Calculated properties

We ran r²SCAN+U on LiFe2O2(BO3) in P2/m (element: Li) and found that its hull distance of the fully Li-depleted structure is 176 meV atom⁻¹.

We ran r²SCAN+U on LiNiVF7 in C2221 (element: Li) and found that its hull distance of the fully Li-depleted structure is 32 meV atom⁻¹.

We ran r²SCAN+U on lithium cobalt phosphate in Pc (element: Li) and found that its hull distance of the fully Li-depleted structure is 59 meV atom⁻¹.

We ran DFT-r2SCAN on LiCaCoF6 in P-31c (element: Li) and found that its hull distance of the fully Li-depleted structure is 6 meV atom⁻¹.